{"compound": "B4PN3", "space_group": "Imm2", "method": "MACE-MPA-0 (machine-learned potential)", "remark": "doubtful: it includes the strain energy of another functional's geometry", "enthalpy of mixing ΔH_mix from the Fmm2 end members BN and BP [meV atom⁻¹]": 394.8}
{"compound": "B₂PN", "space_group": "Amm2", "method": "r2SCAN+rVV10", "enthalpy of mixing ΔH_mix from the Fmm2 end members BN and BP [meV atom⁻¹]": 422.8}